Simulation summary

DFT-HSE06 gives C substituting for O (CO) in A-La2O3 (μ_tot(q = 0) = 2 μB, μ_tot(q = -1) = 1 μB) an ε(0/−) − Ev of 3.00 eV and an Ec − ε(0/−) of 2.24 eV.
HISS predicts that the Ga-Ga pair (GaGe–GaGe) in Ge-I (μ_tot(q = -1) = 1 μB, μ_tot(q = -2) = 0 μB) (remark: the pair isn't bound at some charges; this method missed its lab check) has an ε(−/2−) − Ev of 0.34 eV and an Ec − ε(−/2−) of 0.72 eV.
r2SCAN with HSE06 band edges gives La substituting for Ga (LaGa) in ordered Ga0.75Al0.25P (space group P-43m) (ordered alloy) (remark: not converged with the cell's size; less sure for a partly filled d or f shell; a charge may not be stable) an ε(+/0) − Ev of 0.04 eV and an Ec − ε(+/0) of 2.24 eV.
DFT-HSE06 predicts that the vacancy-H pair (v(In)–H(i)) in GaInO4Zn (space group P2/m) (cation-ordered structure, In site coordinated by 6 O, average distance 2.19 Å, total magnetic moment 1 μB for q = -1 and 0 μB for q = -2) has an ε(−/2−) − Ev of 1.27 eV and an Ec − ε(−/2−) of 1.75 eV.